- Li3Pt2P in I41/amd: DFT (r2SCAN) enthalpy of formation -0.77 eV per atom
- Ca-Pt-Ga compound CaPtGa$_3$ in I4mm, tetragonal: DFT (r2SCAN) Pt–Ga nearest-neighbor distance 2.45 Å, Ca–Ga nearest-neighbor distance 3.20 Å
- CoTeO4 in P21/c: r²SCAN+U volume 11.2 Å³ per atom
- SbAsO$_4$ in P2$_1$/c, monoclinic: hybrid DFT (HSE06) calculated lowest direct bandgap 4.50 eV, calculated electronic band gap E$_g$ with SOC included 4.20 eV, calculated SOC-corrected minimum direct gap 4.46 eV
- Ba$_6$AsP$_2$ in C2/m, monoclinic: r²SCAN+rVV10 d ln M/d ln V -0.83, modulus of hydrostatic compression 12.1 GPa
- Ni-Au-Zn compound NiAuZn in P2$_1$/m, monoclinic: DFT (r2SCAN) electron occupation of the 3d subshell per nickel atom 9.0, centroid of the occupied Ni 3d PDOS (E$_F$ = 0) -1.36 eV, electron occupation of the 5d subshell per gold atom 9.7, centroid of the occupied Au 5d PDOS (E$_F$ = 0) -5.04 eV, electron occupation of the 3d subshell per zinc atom 10, centroid of the occupied Zn 3d PDOS (E$_F$ = 0) -7.54 eV
- CaMn(SO$_4$)$_2$ in C2/m, monoclinic: r²SCAN+U elastic stiffness constant C$_{46}$ -3.0 GPa
- Ag2FeO4 in Fddd: DFT (r2SCAN) mean Fe spin moment together with the spin it induces in its surroundings 3.81 μ_B
- Ca-La-Sc compound Ca$_2$LaSc in P4mm, tetragonal: DFT (r2SCAN) μ_0M_s 0.012 T, spin polarization at E$_F$ -13 %
- Pd-In-Bi compound Pd$_6$In$_2$Bi in P$\bar{6}$2m, hexagonal: DFT (r2SCAN) electron occupation of the 4d subshell per palladium atom 9.4, centroid of the occupied Pd 4d PDOS (E$_F$ = 0) -2.59 eV, electron occupation of the 5s subshell per indium atom 1.1, centroid of the occupied In 5s PDOS (E$_F$ = 0) -6.05 eV, electron occupation of the 5p subshell per indium atom 2.0, centroid of the occupied In 5p PDOS (E$_F$ = 0) -3.29 eV
- barium strontium aluminum oxide BaSrAl$_4$O$_8$ in P$\bar{3}$1m, trigonal: DFT (r2SCAN) elastic stiffness constant C$_{11}$ 202 GPa, elastic stiffness constant C$_{12}$ 93.1 GPa, elastic stiffness constant C$_{13}$ 55.0 GPa, elastic stiffness constant C$_{33}$ 153 GPa, elastic stiffness constant C$_{44}$ 47.9 GPa, elastic stiffness constant C$_{15}$ -1.3 GPa
- ZrAs$_2$O$_7$ (zirconium pyroarsenate) in C2/c, monoclinic: DFT (r2SCAN) elastic stiffness constant C$_{11}$ 162 GPa, elastic stiffness constant C$_{12}$ 40.4 GPa, elastic stiffness constant C$_{13}$ 66.9 GPa, elastic stiffness constant C$_{22}$ 108 GPa, elastic stiffness constant C$_{23}$ 61.9 GPa, elastic stiffness constant C$_{33}$ 161 GPa